DFT results

| Compound | Symmetry | Theory | Result |
|---|---|---|---|
| PdTi | P4/mmm | r²SCAN | magnetic moment 0.00 Bohr magnetons per atom |
| In2IrBa8 | C2/m | r²SCAN | n(Ba 5p) per atom summed over filled states 6.0; mean energy of the filled barium 5p states measured from the Fermi level -14.35 eV; n(Ir 5d) per atom summed over filled states 8.8; mean energy of the filled iridium 5d states measured from the Fermi level -1.81 eV; n(In 5s) per atom summed over filled states 1.7; mean energy of the filled indium 5s states measured from the Fermi level -4.81 eV |
| Sn3Al2Sr3 | Cmcm | HSE06 | calculated band gap 0.00 eV |
| InMoZr2 | P4/mmm | r²SCAN | real part of the dielectric function at 633 nm 12; ε″(633 nm) 21 |